formula & symmetry & system & method & remark & result \\
\hline
VCd3Zn4Sn8Sb16 & P1 & - & r2SCAN+rVV10 & - & density 5.67 g/cm³; energy above competing phases 48 meV/atom; cohesive energy 2.79 eV/atom \\
ytterbium(II) chloride (YbCl2) & No. 61 & (001)-oriented surface & r²SCAN & - & surface energy 0.45 J/m² \\
KTaO3 & Pm-3m & - & r²SCAN & - & energy of a vacancy of O in a face 6.58 eV \\
LiMgGa2 & No. 139 & - & r2SCAN+rVV10 & - & shear modulus 33 GPa; Young's modulus 82 GPa \\
FePd2 & P-3m1 & (0001) surface & RPA, on RPBE's structures & - & adsorption energy of H in the RPA -0.11 eV \\
ThCr2B6 & Immm & - & r²SCAN & - & net moment 0.00 μB per atom \\
ScZr8Nb7C16 & No. 2 & - & GGA-PBEsol & - & density 7.08 g/cm³; energy above competing phases 2 meV/atom; states at Fermi level 0.27 per eV per atom \\
CsCl-type HfPd & - & - & r²SCAN & - & bulk modulus 163 GPa \\
ScSbS3 & No. 11 & - & DD-r2SCANH with spin-orbit coupling & - & calculated band gap 1.47 eV \\
Mg15RuSi16O48 & No. 8 & - & HSE & - & calculated band gap 4.13 eV \\
(100)-oriented Ca2ZnAsN surface & No. 123 & - & r2SCAN+rVV10 & - & surface energy 1.00 J/m² \\
Ho2Hg3Pb3 & No. 47 & - & r²SCAN & 4f moments left out & net moment 0.00 μB per atom \\